Calculated properties

Task: estimate the PBEsol on HSE06 geometries result for the vacancy-Si pair (V_In–Si_Ga) in ZnGaInO4 (P2/m, #10) (Ga and Zn ordered in rows, charge -1, spin 1/2, on the In site with 6 O at a mean 2.19 Å, about C1 symmetry, nucleus: In with 6 O at 2.14 to 2.24 Å, 5.06 Å from the atom with the most spin) (remark: the isotropic part lacks core polarization).
Answer: isotropic part of the ¹¹⁵In hyperfine interaction -5.61 MHz and axial hyperfine parameter b for indium-115 (with A∥ = a + 2b) 0.24 MHz

Task: estimate the r²SCAN on HSE06 geometries result for Mn on Hf's site in monoclinic HfO2 (P21/c) (charge +2, spin 5/2, about C1 symmetry, nucleus: O with 1 Mn at 1.83 Å and 2 Hf at 2.12 to 2.17 Å, 1.83 Å from the atom with the most spin) (remark: in a test radical the isotropic part was over 25% off the all-electron value).
Answer: isotropic ¹⁷O hyperfine constant A_iso -4.42 MHz and ¹⁷O axial hyperfine parameter b with A∥ = a + 2b -4.50 MHz

Task: estimate the rev-vdW-DF2//r²SCAN+rVV10 result for bis(cyclopentadienyl)dihydridomolybdenum adsorbed on a full inhibitor layer of (dimethylamino)trimethylsilane (bound by SiMe3(NMe2) + H* → SiC3H9* + C2H7N; 2.8 per nm²), less one molecule per cell, on amorphous SiO2 with 4.1 OH per nm² (1.45 nm² cell) (remark: not checked against measurements; one patch of a glass that a learned potential made; the slab has a lower form).
Answer: adsorption energy for molecular (undissociated) adsorption, negative if favorable -0.67 eV